Nb1 P4 Ta1(010) slab [Cm, No. 8], 6.5 Å film by PET-OMat-S (machine-learned potential) → γ_surf 1.7 J/m^2
Al1 Au1 Ga1 [P4mm, No. 99] by optB88-vdW (remark: doubtful: it includes the strain energy of another functional's geometry) → E_f -0.2 eV per atom
Ga3 Ru1(100) slab [P42/mnm, No. 136], 12.8 Å film by DFT (LDA) → mean nearest-neighbor separation 2.420 angstrom, film thickness (nucleus to nucleus) 11.46 angstrom, min. internuclear distance 2.392 angstrom
Ga3 In9 La2 [Cm, No. 8] by PET-OMat-S (machine-learned potential) → polycrystalline shear wave velocity 1.771 km/s, Debye temperature from elastic constants 198.3 K
C1 Ge5(11-20) slab [P3m1, No. 156], 3.8 Å film by DFT (PBEsol) → conduction band minimum below the vacuum level 4.3 eV
WGeSi [I4mm], (110) surface, 11.5 Å film by PW91 → mean density of states in a window of roughly ±0.2 eV centred on EF 0.614 states/eV per atom
Cr3 Mo3 Si2 [R32, No. 155] by DFT (PBE) → density 7.857 g/cm^3, mean nearest-neighbor separation 2.421 angstrom, lattice parameter a 6.688 angstrom, c-axis lattice parameter 8.183 angstrom, mean nearest-neighbour (NN) distance of chromium for a coordination number of 14 2.743 angstrom, mean nearest-neighbour (NN) distance of molybdenum for a coordination number of 14 2.752 angstrom
monoclinic GeAs, two-dimensional crystal, 1 layer by r²SCAN+D3(BJ) → mean nearest-neighbor separation 2.439 angstrom, vertical distance between the top and bottom atoms 5.018 angstrom, lattice parameter a 3.763 angstrom, cell length b 21.79 angstrom
Re1 Ru3(0001) slab [P63/mmc, No. 194], 4.3 Å film by DFT (PBE) → work function φ 4.9 eV
Co1 Fe2 Mn1(110) slab [P4/mmm, No. 123], 7.8 Å film by DFT (PBE) (remark: doubtful: it includes the strain energy of another functional's geometry) → γ_surf 2.5 J/m^2
Al1 N4 Sc1 Y2 [R-3m, No. 166], C substitutional on N (next to 3 Al and 3 Y), 1 in 16 by BLYP → calculated energy separation between the highest filled and lowest empty states 0.000 eV
Al1 B4 N3 P2 [Cm, No. 8] by DFT (PBEsol) → mean density of states in a window of roughly ±0.4 eV centred on EF 0.132 states/eV per atom